NiAs-type BaO in P63/mmc, (10-10) surface, 6.5 Å film by BLYP => ionization energy 0.99 eV; vs experiment: BaO (Fm-3m): ionisation energy = 5 eV (photoemission threshold)
Ba4SbTe2Br in I4/mmm, No. 139, (1 0 0)-oriented surface, 3.4-Å-thick slab by rev-vdW-DF2 => ionization energy 3.25 eV